Computed values

[r²SCAN] orthorhombic Cu3AgNi2F12 (Cmmm): maximum site-projected spin moment = 1.740 μ_B
[RPBE] CsCl-type TiCo: maximum site-projected spin moment = 1.047 μ_B
[HSE03] trigonal Ge2VSbS5 (P3m1): maximum site-projected spin moment = 1.970 μ_B
[r²SCAN] orthorhombic CrMgBO4 (Ccc2): maximum site-projected spin moment = 2.750 μ_B